Simulation summary

[r2SCAN+U] MgFe2PdO6 [R3]: shear modulus = 89.5 GPa, Young's modulus = 234 GPa, Poisson ratio = 0.31, density = 5.45 g/cm³, hydrostatic bulk modulus = 200 GPa, universal anisotropy index = 0.11
[r2SCAN+rVV10] C₁₄H₂₈Eu₂N₄O₂₄ [P-1]: shear modulus = 11.4 GPa, Young's modulus = 29.7 GPa, Poisson ratio = 0.30, density = 2.32 g/cm³, hydrostatic bulk modulus = 23.4 GPa, universal anisotropy index = 1.4
[r2SCAN+rVV10] La₆Sb₃P₂Te [C2/m]: shear modulus = 37.6 GPa, Young's modulus = 94.3 GPa, Poisson ratio = 0.26, density = 5.99 g/cm³, hydrostatic bulk modulus = 64.4 GPa, universal anisotropy index = 1.3
[r2SCAN meta-GGA] Sr₄Pt₂Cu [R-3m]: shear modulus = 17.0 GPa, Young's modulus = 44.6 GPa, Poisson ratio = 0.31, density = 6.70 g/cm³, hydrostatic bulk modulus = 40.2 GPa, universal anisotropy index = 0.61